{"formula": "indium telluride In2Te5", "sg": "C2/m, No. 12", "xc": "BLYP", "density of electronic states g(E) within roughly 0.2 eV on either side of the Fermi level [states/eV per atom]": 0.407}
{"formula": "Ag-Au-Pb compound AgAu2Pb", "sg": "Cmc21, No. 36", "case": "lattice parameters set to AgAu2Sn values", "xc": "r²SCAN", "remark": "doubtful", "density of electronic states g(E) within roughly 0.2 eV on either side of the Fermi level [states/eV per atom]": 0.363}
{"formula": "La2Pd3CuIn4", "sg": "P-4m2", "xc": "rMS-RPBEl", "density of electronic states g(E) within roughly 0.2 eV on either side of the Fermi level [states/eV per atom]": 0.658}
{"formula": "Ti-V-Cr compound TiV2Cr", "sg": "Fm-3m, No. 225", "xc": "LAK", "density of electronic states g(E) within roughly 0.2 eV on either side of the Fermi level [states/eV per atom]": 1.629, "Fermi-surface average of v_F [10⁵ m/s]": 3.249}
{"formula": "tantalum arsenide Ta4As5", "sg": "I4/m, No. 87", "xc": "PBEsol", "density of electronic states g(E) within roughly 0.2 eV on either side of the Fermi level [states/eV per atom]": 0.513}
{"formula": "Co-Au-Cu compound CoAu3Cu", "sg": "C2/c, No. 15", "xc": "HSE06", "remark": "not the ground state", "density of electronic states g(E) within roughly 0.2 eV on either side of the Fermi level [states/eV per atom]": 0.237, "spin polarization near E_F [%]": -5.39, "largest local magnetic moment (spin contribution) [μ_B]": 2.099}
{"formula": "chromium carbide Cr3C2", "sg": "Cmcm, No. 63", "xc": "LDA", "density of electronic states g(E) within roughly 0.2 eV on either side of the Fermi level [states/eV per atom]": 0.723}
{"formula": "Ir2GaB2", "sg": "I4/mmm", "xc": "MN12-SX", "density of electronic states g(E) within roughly 0.2 eV on either side of the Fermi level [states/eV per atom]": 0.297}
{"formula": "D022 VAl3", "sg": "I4/mmm, No. 139", "xc": "LDA", "density of electronic states g(E) within roughly 0.2 eV on either side of the Fermi level [states/eV per atom]": 0.247, "Fermi-surface average of v_F [10⁵ m/s]": 2.060}
{"formula": "Mo-Ir compound Mo3Ir", "sg": "Pm-3n, No. 223", "xc": "M06-SX", "density of electronic states g(E) within roughly 0.2 eV on either side of the Fermi level [states/eV per atom]": 0.545}
{"formula": "tungsten titanium sulfide WTiS4", "sg": "Cm, No. 8", "xc": "GFN1-xTB (tight binding)", "remark": "doubtful: it relaxed to a cell whose proportions differ from the given one's by over 8%", "density of electronic states g(E) within roughly 0.2 eV on either side of the Fermi level [states/eV per atom]": 0.555, "arithmetic mean of the Voigt and Reuss shear moduli [GPa]": 22.16, "modulus of elasticity (Hill average) [GPa]": 58.13, "Poisson's ratio ν_H in the Hill approximation": 0.312}
{"formula": "Pt7Al", "sg": "Fm-3m", "xc": "SCAN+rVV10", "remark": "doubtful: the average over energy may be far from the value at the Fermi level itself, and can even change the other way", "density of electronic states g(E) within roughly 0.2 eV on either side of the Fermi level [states/eV per atom]": 1.003}
{"formula": "Nb3S2Te4", "sg": "P3m1, No. 156", "case": "at p = 4.5 GPa", "xc": "HSE06+D3(BJ)", "density of electronic states g(E) within roughly 0.2 eV on either side of the Fermi level [states/eV per atom]": 0.716}
{"formula": "yttrium aluminum phosphide Y4AlP5", "sg": "I4/m, No. 87", "xc": "r²SCAN", "density of electronic states g(E) within roughly 0.2 eV on either side of the Fermi level [states/eV per atom]": 0.055}
{"formula": "Ca6Mg2CN", "sg": "P4/mmm", "case": "at 1 GPa", "xc": "PBEsol", "density of electronic states g(E) within roughly 0.2 eV on either side of the Fermi level [states/eV per atom]": 0.900}
{"formula": "Sr-Ru-Ga compound SrRu2Ga5", "sg": "Immm, No. 71", "xc": "r²SCAN+rVV10", "density of electronic states g(E) within roughly 0.2 eV on either side of the Fermi level [states/eV per atom]": 0.502}